We ran HSE06 hybrid DFT on defect complex V_O + 2 H near the heterointerface of an amorphous Al2O3 film on amorphous InGa3Zn2O8 (0.3 Å into the amorphous InGa3Zn2O8 from interface 1) (remark: one site in one model; shallow levels aren't counted; the passivant doesn't stay bonded at the defect; a nearby site is lower; a lower state of another sort isn't counted; includes a wider rearrangement of the stack; its depth differs with its charge) and found that its stable defect charge at EF − EV = 0, with EV that of a-InGa3Zn2O8 is 4 e and its most stable charge state when EF lies at the CBM of a-InGa3Zn2O8 is 2 e.